Computed values

We ran HSE06 on r2SCAN geometries on an O atom (bonded to 3 In; 3.21 Å from the defect) at an O vacancy holding one H (charge -1; as H on metal; the missing O was bonded to 1 In and 3 Ga; nearest metals Ga at 2.0 Å, Ga at 2.2 Å, Ga at 2.5 Å, In at 2.5 Å and In at 2.9 Å) in amorphous InGaZnO$_{4}$ (remark: such values missed their lab check; a learned potential made the glass; metals trap two of the electrons, and in HSE06 such forms are almost never as stable as charge +1) and found that its oxygen-17 quadrupolar coupling C_Q is 6.21 MHz.